DFT results

transition-state theory on rev-vdW-DF2//r2SCAN+rVV10 predicts that the reaction C3H9Si* + H2O → C3H10OSi + H* at a full inhibitor layer of (dimethylamino)trimethylsilane (bound by SiMe3(NMe2) + H* → SiC3H9* + C2H7N; 2.8 per nm²) on amorphous SiO2 film surface with an areal OH density of 4.1/nm² (1.45 nm² slab cell, gas phase at 10 Pa) (remark: r2SCAN+rVV10 missed its lab check on layers' densities and losses; one patch of a glass that a learned potential made; the slab has a lower form) has a Arrhenius activation energy of the reaction from the adsorbed state (250 °C) of 1.59 eV, a log10 of the rate constant of the reaction from the adsorbed state in s⁻¹ (250 °C) of -3.8, a log10 of the reverse rate constant in s⁻¹ (250 °C) of -1.2 and a log10 of the reaction probability per collision (250 °C) of -15.5.